{"formula": "diffusion of Sn along the (10-11)[1-210] symmetric tilt GB in hcp Ru", "xc": "r2SCAN meta-GGA", "remark": "this method missed its lab check", "ΔE_sub of Sn relative to the most stable Sn state there [eV]": 0.00, "relative energy of the substitutional Sn–vacancy pair on Ru sites, referenced to the most stable Sn state there [eV]": 1.24}